Relaxed structures from a DFT study of these cases:
- solid Ta(C5H15N2Si)2Cl3 (C5H15N2Si has SMILES CN(C)[N-][Si](C)(C)C); molecular crystal
- gaseous Ta(C5H15N2Si)2Cl3 (C5H15N2Si has SMILES CN(C)[N-][Si](C)(C)C)

They can include metastable forms, forms that only their symmetry keeps from distorting, and reference structures, such as a clean host or a free molecule. Many lattices were held, and may come from another functional.

The crystal (Ta(C5H15N2Si)2Cl3), relaxed in rev-vdW-DF2 with the lattice free:
{"group": "P2_1/c", "cell": {"a": 20.337, "b": 10.299, "c": 24.393, "beta": 126.61}, "sites": [["C", "4e", 0.0023, 0.59, 0.9233], ["C", "4e", 0.0026, 0.512, 0.6386], ["C", "4e", 0.025, 0.6159, 0.8368], ["C", "4e", 0.1134, 0.0396, 0.8577], ["C", "4e", 0.1214, 0.5523, 0.5256], ["C", "4e", 0.1738, 0.2246, 0.0794], ["C", "4e", 0.2156, 0.5946, 0.0697], ["C", "4e", 0.219, 0.0744, 0.7432], ["C", "4e", 0.2213, 0.6774, 0.9521], ["C", "4e", 0.2267, 0.0475, 0.2719], ["C", "4e", 0.2725, 0.0548, 0.0436], ["C", "4e", 0.2843, 0.093, 0.5162], ["C", "4e", 0.2879, 0.6917, 0.2465], ["C", "4e", 0.3027, 0.5985, 0.3726], ["C", "4e", 0.3259, 0.2317, 0.4015], ["C", "4e", 0.3734, 0.0506, 0.232], ["C", "4e", 0.3823, 0.5454, 0.906], ["C", "4e", 0.4802, 0.6161, 0.3164], ["C", "4e", 0.4863, 0.0752, 0.0716], ["C", "4e", 0.4907, 0.0071, 0.3487], ["Cl", "4e", 0.0468, 0.7061, 0.0872], ["Cl", "4e", 0.0888, 0.7028, 0.239], ["Cl", "4e", 0.0992, 0.1633, 0.3138], ["Cl", "4e", 0.3917, 0.149, 0.7099], ["Cl", "4e", 0.4176, 0.7089, 0.6609], ["Cl", "4e", 0.4534, 0.7266, 0.5468], ["H", "4e", 0.014, 0.5269, 0.9644], ["H", "4e", 0.0239, 0.5823, 0.3866], ["H", "4e", 0.0342, 0.6836, 0.945], ["H", "4e", 0.0358, 0.5553, 0.6206], ["H", "4e", 0.0406, 0.1303, 0.7042], ["H", "4e", 0.0448, 0.0031, 0.1941], ["H", "4e", 0.0527, 0.7109, 0.8599], ["H", "4e", 0.0549, 0.574, 0.8156], ["H", "4e", 0.0578, 0.5378, 0.5079], ["H", "4e", 0.0639, 0.1076, 0.6133], ["H", "4e", 0.0746, 0.0122, 0.8035], ["H", "4e", 0.1133, 0.2286, 0.5529], ["H", "4e", 0.1221, 0.6326, 0.4962], ["H", "4e", 0.1413, 0.5496, 0.3884], ["H", "4e", 0.1574, 0.585, 0.5793], ["H", "4e", 0.1608, 0.0199, 0.7154], ["H", "4e", 0.1613, 0.1069, 0.8681], ["H", "4e", 0.1707, 0.6703, 0.0578], ["H", "4e", 0.1818, 0.7396, 0.4431], ["H", "4e", 0.1881, 0.1779, 0.1261], ["H", "4e", 0.1895, 0.1302, 0.2392], ["H", "4e", 0.192, 0.5031, 0.787], ["H", "4e", 0.2084, 0.5149, 0.0958], ["H", "4e", 0.2093, 0.6518, 0.903], ["H", "4e", 0.2157, 0.1519, 0.7726], ["H", "4e", 0.2203, 0.2001, 0.5953], ["H", "4e", 0.2239, 0.7243, 0.2197], ["H", "4e", 0.2262, 0.1187, 0.706], ["H", "4e", 0.234, 0.5211, 0.7412], ["H", "4e", 0.2462, 0.654, 0.3527], ["H", "4e", 0.2581, 0.1696, 0.4771], ["H", "4e", 0.2649, 0.2392, 0.3902], ["H", "4e", 0.2657, 0.5058, 0.5032], ["H", "4e", 0.2774, 0.6363, 0.1057], ["H", "4e", 0.2854, 0.7109, 0.9874], ["H", "4e", 0.2983, 0.67, 0.2081], ["H", "4e", 0.3044, 0.5158, 0.4021], ["H", "4e", 0.3078, 0.1419, 0.05], ["H", "4e", 0.3083, 0.1373, 0.5659], ["H", "4e", 0.3086, 0.5028, 0.591], ["H", "4e", 0.3278, 0.1238, 0.1981], ["H", "4e", 0.3282, 0.7274, 0.7785], ["H", "4e", 0.3366, 0.0499, 0.5201], ["H", "4e", 0.3422, 0.1743, 0.8914], ["H", "4e", 0.3433, 0.5381, 0.7325], ["H", "4e", 0.3504, 0.5734, 0.9283], ["H", "4e", 0.3551, 0.6614, 0.4086], ["H", "4e", 0.3711, 0.2108, 0.4563], ["H", "4e", 0.381, 0.6308, 0.8783], ["H", "4e", 0.4102, 0.0238, 0.2143], ["H", "4e", 0.42, 0.0838, 0.0457], ["H", "4e", 0.4465, 0.5245, 0.9486], ["H", "4e", 0.4473, 0.5799, 0.264], ["H", "4e", 0.4545, 0.7106, 0.3159], ["H", "4e", 0.4547, 0.1297, 0.1613], ["H", "4e", 0.4613, 0.5859, 0.8449], ["H", "4e", 0.4686, 0.0084, 0.6664], ["H", "4e", 0.4739, 0.5439, 0.0989], ["H", "4e", 0.4879, 0.672, 0.4247], ["H", "4e", 0.4971, 0.0094, 0.0425], ["N", "4e", 0.0323, 0.5265, 0.8879], ["N", "4e", 0.0625, 0.1019, 0.8748], ["N", "4e", 0.1086, 0.1702, 0.9391], ["N", "4e", 0.1097, 0.0393, 0.4337], ["N", "4e", 0.3862, 0.1714, 0.3241], ["N", "4e", 0.3956, 0.0372, 0.8296], ["N", "4e", 0.4281, 0.104, 0.3015], ["N", "4e", 0.4748, 0.5216, 0.3593], ["Si", "4e", 0.17, 0.0991, 0.022], ["Si", "4e", 0.2068, 0.5366, 0.9928], ["Si", "4e", 0.3023, 0.5457, 0.2988], ["Si", "4e", 0.329, 0.1002, 0.3499], ["Ta", "4e", 0.0404, 0.187, 0.376], ["Ta", "4e", 0.457, 0.1882, 0.8309]]}

A free molecule (10 C, 3 Cl, 30 H, 4 N, 2 Si and 1 Ta atoms), relaxed in rev-vdW-DF2:
50
pbc="F F F"
H 0.375 -1.482 -3.456
H -1.053 -2.544 -3.608
H 0.507 -3.232 -3.034
H -1.377 -2.963 0.06
H -0.422 -4.043 -1.027
H -2.069 -3.491 -1.499
H -0.866 3.808 -1.871
H 0.519 3.06 -1.027
H -0.601 4.15 -0.123
H -3.338 1.79 0.04
H -3.18 2.98 -1.281
H -2.793 3.471 0.405
H 2.845 -1.205 -2.831
H 2.748 -2.961 -2.512
H 4.08 -2.008 -1.831
H 1.6 -2.899 1.598
H 3.237 -3.226 0.973
H 1.828 -3.997 0.216
H 2.556 0.813 -0.426
H 3.824 -0.143 0.387
H 2.298 0.202 1.23
H 1.669 2.418 2.087
H 0.861 2.721 3.648
H 0.448 3.706 2.228
H -1.082 -0.948 2.464
H -0.161 -0.257 3.83
H 0.671 -0.676 2.313
H -2.507 3.07 2.667
H -2.179 1.927 3.984
H -3.102 1.388 2.561
Cl 0.586 1.063 -2.744
Cl -2.591 0.28 -3.024
Cl -2.908 -0.811 0.059
N 0.339 -1.273 -0.814
N -0.752 1.315 0.357
C -0.145 -2.342 -3.022
C -1.143 -3.208 -0.98
C -0.519 3.386 -0.917
C -2.758 2.644 -0.323
C 3.004 -1.986 -2.072
C 2.186 -3.065 0.681
C 2.736 -0.036 0.251
C 0.71 2.687 2.556
C -0.259 -0.268 2.732
C -2.263 2.02 2.888
N -0.57 -2.024 -1.641
N -1.361 2.227 -0.576
Si 2.051 -1.608 -0.498
Si -0.643 1.458 2.12
Ta -1.037 0.11 -1.198
